According to PBEsol ΔSCF on r2SCAN+rVV10 geometries, a C atom (in C2H4; bonded to 2 H and C, and to Si of the surface) of reacted C2H4 (inserted into a surface Si-O bond) on dried amorphous SiO2, with strained, exposed Si and 1.4 free OH per nm² (coverage 0.69 per nm²) (remark: not checked against measurements; one small patch, and a learned potential made the glass; the surface is metastable, as it has a lower form; other products may be lower) has a C 1s core-level shift with respect to C bound to 2 H and another C in gaseous C2H4 of -0.45 eV.